unpassivated, adsorbate-free Si(001) surface, 2×1, reaction H2O(g) → OH* + H* (dissociative adsorption) at neighbouring atoms of two dimers in one row (bare Ge and bare Ge), surface cell area 2.36 nm² | RPBE//r2SCAN+rVV10 (remark: not checked against measurements; the adsorbed state is at another site) | energy of adsorption before reaction, with negative values for bound states -0.43 eV
Si(111) with every top Si atom bearing a single H, etch step (*Si)3SiH + Cl2(g) → (*Si)2SiHCl + *SiCl (Cl2 breaking the Si-Si back bond), surface unit cell of 1.15 nm² | RPBE//r2SCAN+rVV10 (remark: not checked against measurements) | energy of adsorption before the reaction step (negative if bound) 0.14 eV | energy of reaction at the most stable site found, referenced to the separated reactants 0.13 eV
H-covered (0001) surface of 4H-SiC, reaction SiHCl(g) + H* → SiH2Cl* (insertion in a surface bond) at a surface Si atom, surface cell area 0.98 nm² | ωB97M-V//r2SCAN+rVV10 with a CCSD(T) cluster correction (remark: not checked against measurements) | energy of adsorption before reaction, with negative values for bound states -0.32 eV | reaction energy from separated reactants to product -1.91 eV
H-covered Ge(111) with one adatom bound to each topmost Ge, etch step (*Ge)SiI3 + I2(g) → *GeI + SiI4(g) (I2 breaking the last Si-Ge back bond), 1.25 nm² supercell | HSE06-D3(BJ)//r2SCAN+rVV10 (remark: not checked against measurements) | energy change on adsorption of the intact reactant (negative if bound) -0.70 eV | energy of reaction for infinitely separated reactants and products -0.98 eV | relative energy of the adsorbed product state (separated reactants = 0) -1.71 eV | desorption energy E_des of the volatile product 0.73 eV
hydroxylated (101) surface of α-cristobalite SiO2, 4.9 OH nm⁻², all single silanols, reaction O-MoCl4* + iPrOH → O-MoCl3(OiPr)* + HCl (co-reactant's ligand exchange; following O-H* + MoCl5 → O-MoCl4* + HCl; the grafted Mo is bonded to one O of the surface), surface cell area 1.63 nm² | r2SCAN+rVV10 (remark: not checked against measurements) | energy of adsorption before reaction, with negative values for bound states -1.26 eV | E_rxn (separated products vs. separated reactants) 0.03 eV | energy of reaction from isolated reactants to isolated products, at the best site identified -0.63 eV | energy change from separated reactants to products still adsorbed on the surface -0.45 eV | energy of desorption of the gaseous product 0.48 eV
amorphous Si3N4 with 4.3 F and 4.3 NH per nm², etch step (*N)2SiF2 + H2O(g) → (*N)SiF2(OH) + *NH (H2O breaking the Si-N back bond; once the site has reacted with 1 HF), four-coordinate silicon site, initial bond distances 1.58 and 1.58 Å to fluorine, 1.73 and 1.74 Å to nitrogen, 1.16 nm² cell | HSE06-D3(BJ)//r2SCAN+rVV10 (remark: not checked against measurements; one patch of a glass that a learned potential made; one site of one small amorphous model; the surface is metastable, as it has a lower form) | energy of adsorption before the reaction step (negative if bound) -0.48 eV | energy of reaction at the most stable site found, referenced to the separated reactants -1.22 eV
pristine Mo(110) surface, reaction SiH3(NiPr2) → SiH3* + NiPr2* (dissociative adsorption), surface cell area 1.12 nm² | r2SCAN+rVV10 (remark: not checked against measurements) | energy of adsorption before reaction, with negative values for bound states -3.18 eV | reaction energy from separated reactants to product -3.34 eV | reaction energy for the lowest-energy site found, from separated reactants to product -3.75 eV
hydroxylated monoclinic HfO2(001), with 7.6 bridging OH per nm², reaction O-H* + Hf(NMe2)4 → O-Hf(NMe2)3* + HNMe2 (first ligand exchange), 1.06 nm² cell | HSE06-D3(BJ)//r2SCAN+rVV10 (remark: not checked against measurements) | energy of adsorption before reaction, with negative values for bound states -2.50 eV | E_rxn (separated products vs. separated reactants) -2.51 eV | energy of reaction from isolated reactants to isolated products, at the best site identified -3.01 eV | energy change from separated reactants to products still adsorbed on the surface -2.68 eV | energy of desorption of the gaseous product 0.17 eV
hydroxylated β-Ga2O3(010), with 5.8 terminal OH and 5.8 bridging OH per nm², reaction O-H* + SnMe(NMe2)3 → O-SnMe(NMe2)2* + HNMe2 (first ligand exchange), 1.37 nm² cell | rev-vdW-DF2//r2SCAN+rVV10 (remark: not checked against measurements) | energy of adsorption before reaction, with negative values for bound states -1.11 eV | E_rxn (separated products vs. separated reactants) -0.66 eV | energy of reaction from isolated reactants to isolated products, at the best site identified -1.31 eV | energy change from separated reactants to products still adsorbed on the surface -1.55 eV | energy of desorption of the gaseous product 0.89 eV
bare CoO(100), ligand transfer O* + SF4 → O-SF3* + F*, which hands F to a top Co atom (originally bonded to 5 O), 1.42 nm² cell | RPBE//r2SCAN+rVV10 (remark: not checked against measurements; a surface atom is also pulled from its site) | energy of adsorption before the reaction step (negative if bound) -0.90 eV